We ran r2SCAN+rVV10 on rescaled rev-vdW-DF2 geometries on N diffusion toward the bulk at the Ir(100) surface (1.7 N nm⁻², initial state: lowest-energy site ≤ 2.15 Å deep, final state: lowest-energy site 2.15–4.3 Å deep) (remark: not checked against measurements; the real surface reconstructs, unlike this one; the saddle leads to a state with a displaced host atom; not the effective barrier, as the route passes a lower minimum that would trap the atom) and found that its saddle-point energy relative to the initial site, ZPE not included is 2.48 eV.

When the gas-phase dissociative ionization e⁻ + MnCp(CO)(SMe2) → MnCp(CO)⁺ + Me2S + 2 e⁻ is calculated with PBE0-D3(BJ)//ωB97X-D3(BJ) (remark: not checked against measurements), the thermodynamic threshold (T = 0 K) is 6.85 eV.

We ran CCSD(T)//ωB97X-D3(BJ) on gaseous InF3(NCMe) (name: (acetonitrile)trifluoroindium) (remark: not checked against measurements) and found that its IP_vert is 12.91 eV, its ionization energy (adiabatic) is 11.68 eV, its vertical first electron affinity is 0.30 eV, its adiabatic electron affinity EA_ad (anion fragments into a weakly bound complex) is 1.90 eV and its vertical detachment energy of the anion (weakly bound fragments) is 4.24 eV.

We ran PBEsol on HSE06 geometries on the Si_{Hf}–Oᵢ center in HfZrO₄ (Pc, no. 7) (polar orthorhombic phase, Hf and Zr in alternate (001) planes, charge -1, spin 1/2, about C1 symmetry, nucleus: Zr with 8 O at 2.13 to 2.45 Å, 2.29 Å from the atom with the most spin) (remark: this charge is never the stable one; the isotropic part is numerically unsure by about 3 MHz; the isotropic part lacks core polarization) and found that its ⁹¹Zr isotropic hyperfine coupling constant is 9.22 MHz.

When atomic H adsorbed on Ru/Si-terminated CsCl-type RuSi(110) precovered with 16.5 Ru per nm² (0.97 nm² cell) is calculated with RPBE//rev-vdW-DF2 (remark: the same calculation in rev-vdW-DF2 missed its lab check on clean surfaces; the program warned about an electronic state), the formation energy referenced to gas-phase H₂ is -0.55 eV and the change in adsorption energy relative to the clean surface (positive = weaker binding) is -0.45 eV.

When an adlayer of acac on Pt(111) (1.29 nm² cell, acac: acetylacetonate) is calculated with r2SCAN+rVV10//rev-vdW-DF2 (remark: not checked against measurements; at best metastable in rev-vdW-DF2; a forced packing, past saturation), the mean formation energy per adsorbate at 7.0 per nm², referenced to CH₄(g), H₂O(g) and H₂(g) is 6.80 eV.

When a single Ag adatom on Cu(110) is calculated with r2SCAN+rVV10 (remark: this method missed its lab check on metal adatoms), the Ead, free-atom reference (negative for exothermic adsorption) is -3.085 eV.

We ran dielectric-dependent r2SCAN hybrid on r2SCAN geometries on Si replacing Ge at a full screw dislocation in Ge (Fd3̄m, no. 227) (Burgers vector 1/2⟨110⟩, line along ⟨110⟩, core structure: glide set, reconstructed with a double period, one defect per 16.1 Å of line) (remark: the same calculation in r2SCAN missed its lab check in Si; only the best place tried, as it's hardly bound or is repelled; an electronic state is unsure) and found that its dislocation binding energy of the defect with charge 0, positive if attractive is 0.02 eV.

We ran r2SCAN+rVV10 on a free-standing (101) film of 8 cation layers cut from polar orthorhombic (Pca21) ZrO2 (polar axis c, with 1 × (O replaced by NH) on each face per 37 Å² cell) (remark: not checked against measurements; it may have no barrier to the lower form; only metastable) and found that its interlayer relaxation between cation layers 7 and 8 relative to the bulk (numbered from the positive polar surface) is -13.4 %.

We ran r2SCAN+rVV10 on wurtzite AlN with Si on 2.08% of the cation sites and C on 2.08% of the anion sites (stress-free, one quasi-random Al47SiCN47 cell, lowest unconstrained path found for polarization reversal in 48 formula units) and found that its transition-state cell volume normalized per cation site is 21.17 Å^3, its (c/a)_TS is 1.622 and its calculated band gap (at the transition state) is 4.21 eV.

When the point defect Rh_{Al} in rhombohedral perovskite LaAlO₃ is calculated with HSE06, the ZPL energy for electron capture by the +1 charge state is 4.03 eV, the dFC (electron capture, initial charge state +1) is 0.87 eV, the mean energy of the phonons coupled to electron capture by a center of charge +1 is 82 meV, the lower bound on the HR factor for electron capture at charge +1 is 10.6, the classical barrier for electron capture by multiphonon emission at a center of charge +1 is 2.89 eV and the free-to-bound emission peak (radiative electron capture, initial q = +1) is 3.16 eV.

We ran RPBE on rescaled rev-vdW-DF2 geometries on Ir substituting for one Zr atom at a depth of 4.3 Å in Si-terminated ZrSi₂(021) (lattice parameters c < a < b) (remark: the same calculation in rev-vdW-DF2 missed its lab check on pure metals) and found that its E_f(Ir_Zr) with respect to solid Ir and Zr is 2.75 eV and its segregation energy relative to the equivalent site 4.6 Å below the surface (negative if this site is favored) is 0.13 eV.

We ran r2SCAN-D4/SMD//B3LYP-D4 on the aqueous silicon oxynitride etch step in which water breaks the Si-N bond of the model cluster Si(OSiH₃)(NH₂)₂-NHSiH₃ with the help of H₃PO₄ (associative pathway, 3 additional explicit waters, etchant concentration 1 mol/L) (remark: this method missed its lab check; no saddle was found, so a constrained structure stands in for it) and found that its Gibbs free energy of the first transition state (Si-O bond formation) relative to the separated reactants at 25 °C is 7.2 kJ mol⁻¹.

When the aqueous cleavage of the Si-O bond of SiF-O at a corner of the prism Si6O9, on the edge between its two triangles, whose other corners bear H (a cluster model of SiO2) by HF2⁻ (associative pathway, 3 additional explicit waters, etchant concentration 1 mol/L) is calculated with LC-ωPBE-D3(BJ)/SMD//B3LYP-D4 (remark: this method missed its lab check; in ωB97M-V/SMD it lies below a neighboring minimum, so is no barrier from that side), the free energy of the H-transfer transition state TS3 relative to the isolated reactants at 25 °C is 14.9 kJ mol⁻¹.

We ran LAK on r2SCAN geometries on a Zn atom (bonded to 5 O; 3.87 Å from the defect) at an O vacancy holding two H (charge 0; as two H on metals; the missing O was bonded to 2 In and 2 Zn; nearest metals In at 2.0 Å, Zn at 2.1 Å, Zn at 2.2 Å, In at 2.9 Å and Ga at 3.1 Å) in amorphous InGaZnO_x (In/Ga/Zn molar ratio 1/1/4) (remark: such values missed their lab check; a learned potential made the glass; the sign means little, as η is near 1) and found that its ⁶⁷Zn quadrupole coupling C_Q (eQV_zz/h) is -29.0 MHz.

When the C_Ni–C_Ni pair (both C atoms off-center) in NiSi (Pnma, no. 62) (MnP prototype, supercell of 96 sites, d = 2.78 Å, d_site = 2.65 Å, no host neighbours in common, one C next to 3 Si and 1 Ni, the other next to 4 Si) is calculated with r2SCAN, the shortest of the 2 different C off-centering distances d_off is 0.97 Å and the largest of the 2 distinct C off-site displacements is 1.03 Å.